Calculated properties

compound, space group, functional, permittivity at 633 nm (ε1), permittivity at 633 nm (ε2)
Ca3InZn8, R3m, r2SCAN, -26, 25